Sr3CaTe4 (Cmmm) / PBEsol+D3(BJ) / volume 33.5 Å^3/atom
AsCrF6 (R-3) / r²SCAN / formation enthalpy -2.53 eV atom⁻¹
Cs2PtCl2Br2 (Pmm2) / GGA-PBEsol (remark: doubtful) / effective mass of electrons 0.96 m_e
LiICl2 (P6_3/mmc) / PET-OMAD-S+D3(BJ) (machine-learned potential) (remark: doubtful: the cell is unstable against strain in DFT) / elastic tensor component C44 1.49 GPa / Poisson's ratio from the Hill-averaged bulk and shear moduli 0.380
LaRh2B2O (I4/mmm) / MACE-MPA-0 (machine-learned potential) / Hill shear modulus 80.14 GPa / Hill Young's modulus E_H 211.1 GPa / elastic tensor component C11 292.6 GPa / elastic tensor component C12 177.8 GPa / elastic tensor component C13 129.3 GPa / elastic tensor component C33 282.7 GPa
LaYBi2 (R-3m), +1% biaxial strain in the (10-10) plane / HSE12 / volume 34.3 Å^3/atom
Au6AgPd (Cmmm) / HSE12 / density of states within about 0.2 eV of the Fermi energy 0.247 states/eV per atom
Hf3TeSe2H3I3 (Cm) / r²SCAN (remark: doubtful: it includes the strain energy of another functional's geometry) / formation enthalpy -1.04 eV atom⁻¹
Ca6SnS8 (Fm-3m) / MS-B86bl / volume 25.2 Å^3/atom
TiTaHfRu3 (P3m1) / SOGGA / density of states within about 0.2 eV of the Fermi energy 0.606 states/eV per atom
AgRhS2 (R-3m) / optB88-vdW / calculated smallest valence-to-conduction band gap at the same k-point 0.860 eV
Ga3AlP2Sb2 (Cmm2), +4.5% uniaxial strain along [001], other dimensions held / HSE / calculated bandgap energy 0.75 eV
VZnGa2 (P4/mmm) / r2SCAN+SOC / total magnetic moment per atom 0.29 μB/atom
BaHN (Pnma) / GGA-PBEsol / formation enthalpy -0.68 eV atom⁻¹ [expt.: BaHN (Fm-3m): formation enthalpy = -53.8 kcal/mol, or -0.778 eV/atom (298 K)]
ordered Ta0.75Nb0.25N (Pmm2) / r²SCAN / volume 10.8 Å^3/atom
Ta2Se (P4/nmm), +2% biaxial strain in the (001) plane / r2SCAN+D3(BJ) (remark: without LO-TO splitting) / highest Γ-point phonon frequency 222 1/cm
LaZnPO (R-3m), -4.5% uniaxial strain along [11-20], other dimensions held / HSE / lowest ω_opt(Γ) (< 0 if imaginary) 78.32 1/cm
CsRb5Au2Br4 (C2/m), -1.5% biaxial strain in the (001) plane / GGA-PBEsol / total (electronic + ionic) dielectric constant 5.7
Pt2AgGa (I4/mmm) / LDA / calculated bandgap energy 0.00 eV
Ba5V4O15 (P-3m1) / PET-MAD-S 1.6+D3(BJ) (machine-learned potential) (remark: without LO-TO splitting) / highest Γ-point phonon frequency 882 1/cm
ordered Ba2Sb0.5As0.5 (P4/mmm) / r2SCAN+SOC / volume 43.3 Å^3/atom
Nb2Ti3Ir (R-3m), on the lattice of Zr2Ti3Ir / revTPSS / density of states within about 0.2 eV of the Fermi energy 1.039 states/eV per atom
KCa4Sb3 (P4/mmm) / r²SCAN / effective mass of electrons 0.66 m_e
La2ScSi2 (Immm) / r2SCAN+SOC / formation enthalpy -0.72 eV atom⁻¹